According to mBJ, Ba3HfMn2O9 in P-3m1, no. 164 (+1.5% [0001]/[11-20] shear strain) has a largest spin moment on one atom of 2.509 μB.
At the DFT-r2SCAN level, LiCu2TaSeS3 in Ima2, no. 46 shows a formation energy of -0.91 eV/atom.
At the DFT-HSE06 level, Ca3Au2Zn2Sb4 in P-3m1, no. 164 (under biaxial strain of +1.2% in the (0001) plane) shows a density of states within about 0.4 eV of the Fermi level of 0.070 states/eV per atom.
According to MACE-MPA-0 (machine-learned potential), TiMoTaC3 in P3m1 (-1% uniaxial strain along [0001]) has an energy relative to the unstrained cell of 1.417 meV/atom and a uniaxial stress, positive in tension of -4.282 GPa.
According to DFT-r2SCAN, ordered CuInSe1.75S0.25 in Imm2, no. 44 has a lattice constant a of 8.192 Å, a lattice constant b of 8.203 Å, a lattice constant c of 11.49 Å, a density of 5.582 g/cm³, a mean distance to the nearest neighbour of 2.431 Å and a shortest distance from In to its first shell of neighbours of 2.534 Å.
At the DFT-PBEsol level, Ba4CuAgSc2O8 in I4/mmm, no. 139 shows a volume of 18.6 Å³/atom.
According to DFT-HSE06, SrRu2SiP in I4mm, no. 107 has a theoretical band gap of 0.00 eV.
According to BEEF-vdW, Zr3SSe2Te3 in P3m1, no. 156 has a volume of 29.7 Å³/atom.
According to GAM, AuCuBr6 in R-3 (-3% biaxial strain in the (0001) plane) has an energy relative to the unstrained cell of 2.948 meV/atom and a mean in-plane stress, positive in tension of -0.419 GPa.
At the PET-OMat-S (machine-learned potential) level, Ru9Al in P-6m2 shows a volume of 13.8 Å³/atom.
According to DFT (LDA), PbZrS3 in Pm-3m, no. 221 has a theoretical band gap of 0.35 eV.
According to vdW-DF-cx, HfRhIn5 in P4/mmm (at 0.5 GPa) has a theoretical band gap of 0.00 eV.
According to DFT-PBEsol, FeCoAl in I4mm (on the lattice of FeCoGa) has a theoretical band gap of 0.00 eV.
At the PBEsol+D3(BJ) level, PbCdF4 in P4/mmm (at 5 GPa) shows a theoretical band gap of 2.90 eV.
At the DFT-HSE06 level, double perovskite LiLa2NbO6 (under biaxial strain of +2.4% in the (001) plane) shows a theoretical band gap of 5.06 eV.
At the DFT-HSE06 level, NbB2 in P6/mmm, no. 191 (using the WB2 cell parameters) shows a bulk modulus of 370 GPa.
At the DFT-HSE06 level, Li2CaAsP in I4mm (remark: doubtful: it includes the strain energy of another functional's geometry) shows a formation energy of -0.89 eV/atom.
According to DFT-PBEsol, NbAu4 in I4/mmm, no. 139 has a theoretical band gap of 0.00 eV.
At the MACE-MPA-0 (machine-learned potential) level, ordered Ge0.75Si0.25 in C2/m, no. 12 (+1% [100] uniaxial strain) shows a volume of 22.6 Å³/atom.
At the DFT-r2SCAN level, Co2PtNi in Amm2, no. 38 (under biaxial strain of -1.5% in the (100) plane) (remark: doubtful: the average over energy may be far from the value at the Fermi level itself, and can even change the other way) shows a density of states within about 0.2 eV of the Fermi level of 0.803 states/eV per atom and a spin polarisation near the Fermi level of -66.17 %.
According to rev-vdW-DF2, NiO in I4/mmm, no. 139 (uud state) has a mean distance to the nearest neighbour of 2.075 Å.
According to PET-OMat-S (machine-learned potential), YTlSe2 in R-3m has a volume of 29.5 Å³/atom.
At the DFT-PBEsol level, NaIn4I5 in R-3m, no. 166 (under biaxial strain of +3.6% in the (0001) plane) shows a volume of 39.0 Å³/atom.
At the DFT-r2SCAN level, Hf4ZrRh in P4/mmm, no. 123 (-0.5% [001] uniaxial strain) shows a lattice constant a of 3.228 Å, a lattice constant c of 11.87 Å, a density of 12.19 g/cm³, a mean distance to the nearest neighbour of 2.960 Å, a shortest distance from Rh to its first shell of neighbours of 2.806 Å and a longest distance from Rh to its first shell of neighbours of 2.806 Å.